Formula; Symmetry; Case; Theory; Result
V3Co; Pm-3n; -2% biaxial strain in the (110) plane; r2SCAN+rVV10; atomic volume 11.9 Å³ per atom
Rh₅Ni; #65; fixed Rh₅Pt cell; AM05; magnetic moment per atom 0.20 μB per atom
ordered Cd₀.₈Zn₀.₂Se₀.₂Te₀.₈; #160; -; GGA-PBEsol; reciprocal of the direction-averaged inverse hole effective mass 0.135 m0
TaMoS2Se2; -; sheet, +2% uniaxial strain along a shortest lattice vector; r²SCAN; "unit-cell parameter a 3.409 Å; length of lattice vector b 5.767 Å; ⟨d_NN⟩ 2.473 Å; thickness t measured between outermost atomic centres 3.191 Å; shortest Mo nearest-neighbour distance 2.424 Å; d_max from Mo to its first coordination shell 2.558 Å"
Mg2Au2Ga; P4/mbm; -; LDA; atomic volume 17.7 Å³ per atom
C4H10Se; P21; at 1 GPa; LDA; average electron effective mass 1.06 m0
GdPtPO; #129; -; mBEEF; "N(E) within ~0.2 eV of E_F 0.357 states/eV per atom; spin polarisation in the vicinity of the Fermi level -9.55 %; highest spin moment of any atom 6.816 Bohr magnetons"
Y2Co6Al3B; P-6m2; -; MACE-MPA-0 (machine-learned potential); "elastic tensor component C44 69.46 GPa; isotropic Poisson ratio (VRH) 0.283; v_L (polycrystal) 5.712 km s⁻¹; transverse sound velocity v_t of the polycrystalline aggregate 3.144 km s⁻¹; Debye temperature derived from elastic moduli 433.6 K"